DFT results

With transition-state theory on HSE06-D3(BJ)//r²SCAN+rVV10, we obtain for the reaction C3H9OSi* + H2O → C3H10OSi + OH* at a full inhibitor layer of (dimethylamino)trimethylsilane (bound by SiMe3(NMe2) + H* → SiC3H9* + C2H7N; 2.8 per nm²) on Cu2O(100) with 5.6 bridging OH/nm² (model of native copper oxide) (1.43 nm² periodic slab, gas held at 10 Pa) (remark: r2SCAN+rVV10 missed its lab check on layers' densities and losses; no saddle was found) a log10 of the reaction probability per collision (250 °C) of -10.9.

With transition-state theory on rev-vdW-DF2//r²SCAN+rVV10, we obtain for the reaction O-H* + Mo(NtBu)2(NMe2)2 → O-Mo(NtBu)2(NMe2)* + HNMe2 (Mo(NtBu)2(NMe2)2 = bis(tert-butylimido)bis(dimethylamido)molybdenum) on OH-terminated amorphous Ta2O5 (4.7 OH nm⁻²) (1.27 nm² periodic slab, gas held at 10 Pa) (remark: this method missed its lab check on sticking probabilities; a lower, reacted state exists; an upper limit; no saddle was found; one patch of a glass that a learned potential made; the slab has a lower form) a log10 of the reaction probability per collision (250 °C) of 0.0.

With transition-state theory on rev-vdW-DF2//r²SCAN+rVV10, we obtain for the reaction Mo(NMe2)4 → C8H23MoN4* + H* (by C-H scission; Mo(NMe2)4 = tetrakis(dimethylamido)molybdenum) at a full inhibitor layer of butanethiol (bound by BuSH → C4H9S* + ½ H2; 5.9 per nm²), less one molecule per cell, on clean (110) facet of Mo (1.54 nm² periodic slab, gas held at 10 Pa) (remark: not checked against measurements; a higher saddle may lie on the way; an unconfirmed saddle; with estimated vibrations) a log10 of the reaction probability per collision (250 °C) of -39.0.

Calculations on the gas-phase oxygen transfer RuO4 + CO → RuO3 + CO2 with transition-state theory with Eckart tunneling on ωB97M-V//ωB97X-D3(BJ) (remark: this method missed its lab check on rates; spin-contaminated; a far lower saddle may exist) yield a log10 of the reaction probability per collision (100 °C, high-pressure limit) of -18.2, a log10 of the reaction probability per collision (200 °C, high-pressure limit) of -15.0, a log10 of the reaction probability per collision (300 °C, high-pressure limit) of -12.8 and a log10 of the reaction probability per collision (400 °C, high-pressure limit) of -11.3.